Computed values

* GaN, $\mathrm{Li_{Ga}}$–$\mathrm{Mn_{Ga}}$ pair, charge -2, spin 2, about Cs symmetry, nucleus: Ga with 4 N at 1.89 to 1.96 Å, 3.15 Å from the atom with the most spin, mean of 2 alike: DD-PBE0 on HSE06 geometries (remark: the isotropic part lacks core polarization) gallium-69 contact hyperfine constant 34.5 MHz, anisotropic part (A∥ − a$_{iso}$)/2 of the ⁶⁹Ga hyperfine interaction 1.79 MHz